V3Se4 (C2/m, No. 12) by r²SCAN → rms displacement of V along the a axis at 298 K 0.078 Å, rms displacement of V along the b axis at 298 K 0.084 Å, r.m.s. amplitude of thermal vibration of V along the c-axis at T = 298 K 0.078 Å, rms displacement of Se along the a axis at 298 K 0.077 Å, rms displacement of Se along the b axis at 298 K 0.077 Å, r.m.s. amplitude of thermal vibration of Se along the c-axis at T = 298 K 0.074 Å
Sc2AsTe (P6_3/mmc, No. 194) by PBEsol + spin-orbit coupling → intrinsic resistivity at 300 K 25.0 μΩ·cm
CoSb2O6 (P42/mnm), at 300 K by r2SCAN+U → frequency at which the normalised accumulated lattice thermal conductivity for 100 nm crystallites reaches 50% 118 1/cm, frequency at which the normalised accumulated lattice thermal conductivity for 100 nm crystallites reaches 90% 248 1/cm
Rb2GeS3 (C2/m, No. 12) by r2SCAN+rVV10 and r2SCAN → electron polaron coupling constant α 4.13, conduction-band polaron binding energy 92 meV, electron-polaron mass m_pol 3.1 m_e, hole–LO-phonon Fröhlich coupling αh 5.51, average longitudinal optical (LO) phonon energy 21 meV
HfO2 (Pca2_1, No. 29) by r²SCAN → averaged Hf self-IFC 362 N/m, averaged O self-IFC 230 N/m
As2TeSe2 (R-3m), electrons by r2SCAN + spin-orbit coupling (remark: The undoped crystal's own electrons and holes change the coefficient by 10 μV/K or more up to 10¹⁹ per cm³ at 600 K and up to 10¹⁹ at 900 K, and the second set's often at heavier doping and lower temperature too. Those values hang on the gap, and on giving electrons and holes the same relaxation time. r2SCAN usually makes a gap too narrow. HSE06 gives these bands a gap of 0.52 eV) → thermopower S with 1e+18 carriers/cm³ at 600 K -203 μV/K, thermopower S with 1e+19 carriers/cm³ at 600 K -270 μV/K, thermopower S with 1e+20 carriers/cm³ at 600 K -156 μV/K, thermopower S with 1e+21 carriers/cm³ at 600 K -70 μV/K
PtGe2Te2S2 (C2/m), at 600 K by r2SCAN+rVV10 → median group velocity of heat-carrying phonons along the direction of highest thermal conductivity 1.6 km s⁻¹, κ-weighted median phonon lifetime for transport along the most conductive direction 15 ps
C4H3Cl4O4Rb (P-1, No. 2) by r2SCAN and r2SCAN+rVV10 → ε(0) 3.7